First-principles data

1. Na3AlH6 (P21/c): PBE shear modulus G 19.4 GPa, tensile modulus 48 GPa
2. ZrTi2Nb6 (P-3m1): PBE shear modulus G 36 GPa, tensile modulus 98 GPa
3. hexagonal Ti3Mn3BP2 (P-62m), no spin: r2SCAN shear modulus G 161 GPa, tensile modulus 391 GPa
4. AuScF6 (P-1): r²SCAN+rVV10 shear modulus G 14.1 GPa, tensile modulus 35.7 GPa
5. Tl5Nb2S4Cl9 (Immm): r²SCAN+rVV10 shear modulus G 10 GPa, tensile modulus 28 GPa
6. Sc2RuB6 (Pmma): PBE shear modulus G 192 GPa, tensile modulus 447 GPa
7. monoclinic KNaZnO2 (C2/c): r2SCAN shear modulus G 16.9 GPa, tensile modulus 46 GPa
8. hexagonal Re3Os4Pd (P-6m2), no spin: r2SCAN shear modulus G 219 GPa, tensile modulus 553 GPa
9. tetragonal SmCo2Ge2 (I4/mmm): PBE shear modulus G 71 GPa, tensile modulus 178 GPa
10. hexagonal Ti3V3Ge2B (P-62m): r2SCAN shear modulus G 100 GPa, tensile modulus 247 GPa
11. Nd3Ru4Os2P6 (I4/mmm): r2SCAN shear modulus G 77 GPa, tensile modulus 199 GPa
12. rhombohedral LaAg4Sb2 (R-3m), no spin: r2SCAN shear modulus G 22 GPa, tensile modulus 60 GPa